Simulation summary

HSE06 hybrid DFT gives Sr on Ga's site in ZnInGaO4 [R3m] a nearest-neighbor Sr-O distance (charge state 0) of 2.21 angstrom, an off-center displacement of Sr (charge state 0) of 0.01 angstrom, a nearest-neighbor Sr-O distance (charge state -1) of 2.24 angstrom and an off-center displacement of Sr (charge state -1) of 0.07 angstrom. DD-RSH-CAM gives a Sr substitutional on Sn (Sr_Sn) in rutile SnO2 [P42/mnm, #136] a nearest-neighbor Sr-O distance (charge state +4) of 2.23 angstrom, an off-center displacement of Sr (charge state +4) of 0.96 angstrom, a nearest-neighbor Sr-O distance (charge state +2) of 2.20 angstrom, an off-center displacement of Sr (charge state +2) of 0.56 angstrom, a nearest-neighbor Sr-O distance (charge state +1) of 2.19 angstrom and an off-center displacement of Sr (charge state +1) of 0.49 angstrom. r2SCAN meta-GGA gives a Sr substitutional on Hf (Sr_Hf) in monoclinic HfO2 [P21/c, #14] a nearest-neighbor Sr-O distance (charge state +2) of 2.30 angstrom, an off-center displacement of Sr (charge state +2) of 0.77 angstrom, a nearest-neighbor Sr-O distance (charge state 0) of 2.28 angstrom, an off-center displacement of Sr (charge state 0) of 0.19 angstrom, a nearest-neighbor Sr-O distance (charge state -1) of 2.27 angstrom and an off-center displacement of Sr (charge state -1) of 0.16 angstrom.